Computed values

At the DFT-HSE06 level, AgV3O8 (space group P21/m) shows a theoretical minimum direct band gap of 2.11 eV and a theoretical band gap in the presence of spin-orbit coupling of 2.04 eV. According to DFT-HSE06, K2NaPmBr6 (space group P21/c) (remark: 4f levels left out) has a theoretical minimum direct band gap of 5.60 eV. According to r2SCAN+rVV10, HgCdPCl2 (space group C2/m) has a theoretical minimum direct band gap of 2.83 eV and a theoretical band gap in the presence of spin-orbit coupling of 2.40 eV. According to GW (G0W0 from r2SCAN), the scandium tungsten oxide Sc6WO12 (space group No. 148) has a theoretical minimum direct band gap of 5.15 eV, a quasiparticle renormalization factor Z at the VBM of 0.75, a CBM quasiparticle weight Z of 0.78, a theoretical band gap in the presence of spin-orbit coupling of 4.99 eV and a theoretical smallest direct gap including spin–orbit coupling (SOC) of 5.07 eV. According to DFT-HSE06, C11H8Cl4N3ORe (space group P-1) has a theoretical minimum direct band gap of 2.03 eV, a theoretical band gap in the presence of spin-orbit coupling of 1.96 eV and a theoretical smallest direct gap including spin–orbit coupling (SOC) of 2.02 eV. At the DFT-HSE06 level, K4OI2 (space group No. 139) shows a theoretical minimum direct band gap of 2.53 eV, a theoretical band gap in the presence of spin-orbit coupling of 2.52 eV and a theoretical smallest direct gap including spin–orbit coupling (SOC) of 2.52 eV. At the DFT-HSE06 level, ZnMnPa2O8 (space group C2) shows a theoretical minimum direct band gap of 3.19 eV and a theoretical band gap in the presence of spin-orbit coupling of 3.09 eV. According to DFT-HSE06, Fe2HBr6 (space group No. 2) has a theoretical minimum direct band gap of 2.13 eV. At the DFT-HSE06 level, BaNi3V2O8(OH)2 (space group R-3m) shows a theoretical minimum direct band gap of 3.85 eV. At the DFT-HSE06 level, MgSi16O32 (space group P2/m) shows a theoretical minimum direct band gap of 3.30 eV and a theoretical band gap in the presence of spin-orbit coupling of 3.25 eV. At the DFT-HSE06 level, BiThNTe2 (space group P4/nmm) shows a theoretical minimum direct band gap of 0.87 eV and a theoretical band gap in the presence of spin-orbit coupling of 0.00 eV. At the DFT-HSE06 level, the beryllium iron fluoride Be2FeF6 (space group No. 15) shows a theoretical minimum direct band gap of 4.19 eV.